* slab model of the orthorhombic Pbcn ZrO2 (111) surface (free-standing, 5 cation layers), hkl in the 5.0 × 5.6 × 5.2 Å cell setting, O → 2 F substitution at a coverage of 2 per 48 Å² on each surface: PBEsol on r²SCAN+rVV10 geometries (remark: not checked against measurements; the Pbcn crystal isn't quite a minimum; the bare film is only metastable) energy change from the bare film (per O replaced by 2 F, taking up HF and giving off H2O, negative if favorable) -2.259 eV
* amorphous Ga-Zn mixed oxide with a molar Ga-to-Zn ratio of 2:1, Zn atom (bonded to 3 O; to 4 O without the defect; 1.66 Å from the defect) at an O vacancy (charge 0; the missing O was bonded to 2 Ga and 1 Zn; nearest metals Ga at 1.4 Å, Zn at 1.7 Å, Ga at 1.8 Å, Zn at 3.3 Å and Ga at 3.5 Å): DFT (r2SCAN) (remark: not checked against measurements; a learned potential made the glass; with the core hole its sign may differ) initial-state Zn 1s binding-energy shift (relative to its element's mean in the defect-free film) 0.47 eV, initial-state Zn 1s binding-energy shift (relative to the same atom without the defect) 0.93 eV
* interstitial O near the interface of SiO2 on the polar faces of Al0.25Ga0.75N, 2.4 Å into the Al0.25Ga0.75N from interface 2, the N face, (000-1), of Al0.25Ga0.75N against SiO2, bonded to 2 Al + 2 Ga at charge +2, bonded to 2 Al + 1 Ga at charge -2: hybrid DFT (HSE06) (remark: one site in one model; a metastable level; includes a wider rearrangement of the stack; not converged with the cell's size; an unsure charge correction; this method missed its lab check; includes rebonding) vertical level above valence band of Al0.25Ga0.75N (charge -1 to -2) 4.64 eV, relaxation energy after the vertical transition (charge -1 to -2) 2.71 eV, vertical level above valence band of Al0.25Ga0.75N (charge -2 to -1) 0.49 eV, relaxation energy after the vertical transition (charge -2 to -1) 1.44 eV, mass-weighted displacement ΔQ between the charge states (-1/-2) 14.6 amu^½ Å
* single Rh adatom on a MoTe2 monolayer: r²SCAN+rVV10 (remark: this method missed its lab check on barriers) hopping diffusion barrier in the easiest direction 0.930 eV
* low-density amorphous InGaZnO4 (5.24 g/cm³), O atom (bonded to 2 In, 1 Ga and 1 Zn; 2.65 Å from the defect) at an O vacancy with one H 2.5 Å away (charge -1; as H on metal; the missing O was bonded to 2 In and 2 Zn; the metals nearest to the vacant site are In at 1.7 Å, Zn at 1.8 Å, In at 2.1 Å, Zn at 2.3 Å and Ga at 3.4 Å): DFT (r2SCAN) (remark: such values missed their lab check; a learned potential made the glass; it may ionize in a larger cell; metals trap two of the electrons, and in HSE06 such forms are almost never as stable as charge +1; the sign means little, as η is near 1) quadrupole coupling C_Q of ¹⁷O -2.03 MHz, field-gradient asymmetry η 0.92
* c-indium sesquioxide, complex formed by In-site Mo and a F interstitial (Mo_In–F_i), charge +1, spin 1/2, on the In site with 6 O at a mean 2.19 Å, about C1 symmetry, nucleus: In with 6 O at 2.13 to 2.22 Å, 3.42 Å from the atom with the most spin: hybrid DFT (HSE06) (remark: the isotropic part lacks core polarization) isotropic ¹¹⁵In hyperfine coupling a 133 MHz, axial ¹¹⁵In hyperfine coupling b (A∥ = a + 2b) 2.04 MHz
* the gas-phase abstraction Cu(hfac)(cod) + H → Cu(cyclo[CH2CH2CHCHCH2CHCHCH])(hfac) + H2, cod: 1,5-cyclooctadiene, hfac: hexafluoroacetylacetonate: PW6B95-D3(BJ)//ωB97X-D3(BJ) (remark: the same calculation in ωB97M-V missed its lab check on activation energies) activation enthalpy at 298 K (from separated reactants, doublet path) 7.1 kJ/mol
* H-terminated Ge(110) (one H per surface Ge atom), etch step (*Ge)(*GeH)2GeCl + HF(g) → (*Ge)(*GeH)GeClF + *GeH2 (HF breaking the Ge-Ge chain bond), lateral cell size: 1.36 nm²: transition-state theory on r²SCAN+rVV10 (remark: this method missed its lab check on barriers) log10 of the rate of crossing the barrier in s⁻¹ (from the gas at 1 Torr, per free site, 25 °C) -29.8, log10 of the rate of crossing the barrier in s⁻¹ (from the gas at 1 Torr, per free site, 250 °C) -15.7, log10 of the rate of crossing the barrier in s⁻¹ (from the gas at 1 Torr, per free site, 600 °C) -8.0, log10 of the rate constant of crossing the barrier in s⁻¹ (from the adsorbed state, 25 °C) -25.3, log10 of the rate constant of crossing the barrier in s⁻¹ (from the adsorbed state, 250 °C) -9.2, log10 of the rate constant of crossing the barrier in s⁻¹ (from the adsorbed state, 600 °C) -0.6
* HfSiO4 (I41/amd), B on Si's site next to F on O's site, in its lowest form at each charge: HSEsol (remark: the pair may not be bound; not checked against measurements) relaxation volume (charge -2, Fermi level at the valence band top) 0.2 Å³, relaxation volume (charge -2, Fermi level at the conduction band bottom) -7.0 Å³, slope of the formation energy with tensile biaxial strain in the (001) plane (charge -2, Fermi level at the valence band top) 65 meV/%, slope of the formation energy with tensile strain under uniaxial stress along [100] (charge -2, Fermi level at the valence band top, minimum over orientations) 12 meV/%, slope of the formation energy with tensile strain under uniaxial stress along [100] (charge -2, Fermi level at the valence band top, maximum over orientations) 50 meV/%
* clean (10-10) surface of GaN, F atom (bonded to W, and to Ga of the surface; F-W 2.07 Å, F-surface Ga 1.98 Å) of intact adsorbed WF6, adsorbed at a surface density of 1.01 × 10¹⁴ per cm²: r²SCAN on r²SCAN+rVV10 geometries (remark: partly dissociated, with a bond stretched by over 18%) Bader charge of F (ground state) -0.72 e, Bader charge of F (with the core hole, counting its charge) -0.02 e, adsorbate's gain of Bader electrons with the core hole (which overstates the charge transfer) 0.24
* Cu–CH3CH(CH2)CH3 bond scission in Cu(CH3CH(CH2)CH3)* on the Al/Cu-terminated (101) surface of θ-CuAl2, giving Cu* + CH3CH(CH2)CH3*: harmonic transition-state theory on rev-vdW-DF2 (remark: this method missed its lab check on barriers; the surface itself rearranges; only an estimate, as no saddle converged) log10 of the backward rate constant in s⁻¹ (300 °C, per site at unit coverages) 10.1
* HfO2 (polar orthorhombic, No. 29) doped with Al on 3.12% of cation sites and H on 1.56% of anion sites, 0 GPa, Hf31AlO63H quasirandom supercell, single configuration: DFT-PBEsol (remark: not checked against measurements) Hill bulk modulus 213 GPa, Hill shear modulus 110 GPa
* BP (F-43m) with Se on 3.12% of the P sites (1.3×10²¹ cm⁻³), periodic array of neutral dopants, at the undoped r2SCAN lattice, no spin-orbit coupling: TASK on r²SCAN geometries (remark: not checked against measurements) Fermi level above the conduction band edge 0.305 eV
* bcc Mo symmetric tilt Σ9 (221)/[1-10] GB with Pt solute, solute concentration at the boundary of 1 atom/0.89 nm²: DFT-PBEsol (remark: the same calculation in r2SCAN missed its lab check) segregation energy from a substitutional site in bulk Mo (negative if bound) (most stable site) -1.64 eV
* a shorted capacitor of wurtzite AlN (0001) between Pt(111) electrodes, 8 cation planes thick, fcc Pt strained to fit the film, single domain, with 1/3 O added for each outermost cation at its top interface, polarized toward the top interface, at the interface that the polarization points toward: r²SCAN+rVV10 (remark: not checked against measurements; an electrode reconstructed; an interface reacted) distance from the film's outermost cations to the electrode's first plane 2.52 Å, buckling of the electrode's first plane 0.92 Å, Bader charge of the nearer half of the electrode -4.51 e/nm², mean Bader charge of the film's outermost N -1.95 e, mean Bader charge of the film's outermost O -1.72 e, greatest height of the film's N beyond its outermost cations 1.55 Å
* LaF3(0001) facet, reaction La(OH)2* + F* + H2O(g) → La(OH)3* + HF(g) at a top La atom (originally bonded to 9 F), in-plane supercell area: 1.33 nm2: r²SCAN+rVV10 (remark: not checked against measurements) reaction energy of the ligand's uptake 0.74 eV
* bare monoclinic HfO2(-111), reaction SiCl3* → SiCl2* + Cl* (further dissociation; following Si2Cl6 → SiCl3* + SiCl3*; the grafted Si is bonded to one O of the surface; SiCl3 = trichlorosilyl), 1.31 nm² cell: RPBE//r²SCAN+rVV10 (remark: not checked against measurements) activation barrier (largest rise from a minimum to a saddle) 1.19 eV, reverse barrier (largest rise from a minimum to a saddle) 0.68 eV
* TiN (100) (bare starting surface, added chlorine coverage 2.8 nm⁻²), recoil ejection of TiCl from the surface, 8.573 eV of recoil energy imparted along the outward normal to the entire TiCl moiety, attached via 5 Ti–N bonds with its Ti lying 2.31 Å beneath the topmost atom, 0.71 nm² simulation cell, 0 K, single run: r²SCAN molecular dynamics largest displacement in the slab (as the TiCl comes clear) 0.21 Å
* Si(100)-2×1 slab with the dangling bond of every dimer atom saturated by one H, reaction Si-H* + Ta(NMe2)5 → Si-NMe2* + TaH(NMe2)4 (ligand's swap with surface hydrogen), computational cell spanning 1.18 nm^2: r²SCAN+rVV10 length of the new Si-N bond in the product 1.73 Å
* amorphous In-Ga mixed oxide with a molar In-to-Ga ratio of 1:5, Ga atom (neighbours O at 1.76, 1.82, 1.85 and 1.88 Å; nearest metal Ga at 3.05 Å; 2.88 Å from the defect) at an O vacancy (charge +2; the missing O was bonded to 2 Ga; nearest metals Ga at 2.7 Å, Ga at 2.7 Å, Ga at 2.9 Å, Ga at 2.9 Å and Ga at 3.4 Å): HSE06 on r²SCAN geometries (remark: such values missed their lab check; a learned potential made the glass; includes a lasting rearrangement of the glass; the sign means little, as η is near 1) quadrupole coupling C_Q of ⁷¹Ga -18.5 MHz, field-gradient asymmetry η 0.97
* cyclo[C(CHCHO)CHCHCHCH]* + O* → cyclo[C(CHCO)CHCHCHCH]* + OH* on Rh(100): RPBE//rev-vdW-DF2 (remark: not checked against measurements) reaction energy (each species adsorbed separately) -0.09 eV
* adsorbate-free Ru(0001), F atom (in F3S; bonded to S; F-S 1.69 Å) of reacted SF4 (split into F3S (on Ru) and F (on Ru)), adsorbed at a surface density of 0.99 × 10¹⁴ per cm²: r²SCAN ΔSCF on r²SCAN+rVV10 geometries (remark: not checked against measurements; other products may be lower) core-level F 1s binding-energy shift (relative to F bonded to S in gaseous SF4, a mean over 4 such atoms, after adding the adsorbate-free surface's work function) -5.21 eV, initial-state part of the F 1s shift (relative to F bonded to S in gaseous SF4, a mean over 4 such atoms, after adding the adsorbate-free surface's work function) -1.71 eV, final-state (screening) part of the F 1s shift (relative to F bonded to S in gaseous SF4, a mean over 4 such atoms, after adding the adsorbate-free surface's work function) -3.50 eV
* amorphous In-Zn mixed oxide with a molar In-to-Zn ratio of 1:2, O atom (bonded to 1 In and 3 Zn; 3.02 Å from the defect) at an O vacancy (charge 0; the missing O was bonded to 2 In and 1 Zn; nearest metals Zn at 1.6 Å, In at 1.7 Å, In at 1.8 Å, In at 3.3 Å and Zn at 3.6 Å): DFT (r2SCAN) (remark: such values missed their lab check; a learned potential made the glass; the sign means little, as η is near 1) quadrupole coupling C_Q of ¹⁷O -2.36 MHz, field-gradient asymmetry η 0.90
* a Si vacancy near the interface of nitrided SiO2 on the polar faces of 4H-SiC, 3.2 Å into the 4H-SiC from interface 1, the Si face, (0001), of 4H-SiC against nitrided SiO2, at a site bonded to 4 C: DFT (r2SCAN) (remark: one site in one model; one charge is only metastable; the same calculation in HSE06 missed its lab check) transition level above valence band of 4H-SiC (-3/-4) 2.88 eV